DFT results

Pb2AlBiO6 [Fm-3m], P = 4 GPa; r²SCAN (remark: doubtful); directionally averaged hole effective mass (harmonic mean) 0.851 m0
K2TaNbO6 [R3m], +4.5% biaxial strain in the (0001) plane; RPBE; directionally averaged hole effective mass (harmonic mean) 1.786 m0